At the r2SCAN meta-GGA level, T′-La2PdO4 [I4/mmm, #139] shows an avg. Bader charge (La) of 2.11 e, an avg. Bader charge (Pd) of 0.82 e and an avg. Bader charge (O) of -1.26 e.

At the r2SCAN meta-GGA level, LaY3Pt8 [P3m1, #156] shows a ρλ figure of merit along the worst transport axis of 35.1 ×10⁻¹⁶ Ω m².

At the r2SCAN+rVV10 level, Li2CaThTe4 [P2/m, #10] shows an energy above the hull (EAH) of 20 meV atom⁻¹, a cohesive energy of 4.17 eV atom⁻¹, a calculated density of 5.53 g cm⁻³ and an E_form (SOC) of -1.433 eV atom⁻¹.

At the r2SCAN meta-GGA level, La2Ir4CuSb3 [P-4m2, #115] shows an incompressibility of 148 GPa.

According to r2SCAN meta-GGA, ScTi2Ru3 [P4/mmm, #123] has a volume of 15 Å³ per atom.

At the r2SCAN meta-GGA level, half-Heusler MgCuBi shows a C_abs/V of a small sphere in water (400–700 nm) of 6.6 μm²/μm³ and a C_abs/V of a small sphere in water (700–1350 nm) of 3.4 μm²/μm³.

According to r2SCAN meta-GGA, Ba3PtAu [C2/m, #12] has a density of states at the Fermi level with spin-orbit coupling of 0.62 per eV per atom.

At the r2SCAN meta-GGA level, Th7Rh3 [P6_3mc, #186] shows a 6d-projected local density of states at the Fermi level per eV per thorium atom of 0.90, a 5f-projected local density of states at the Fermi level per eV per thorium atom of 0.30 and a 4d-projected local density of states at the Fermi level per eV per rhodium atom of 0.26.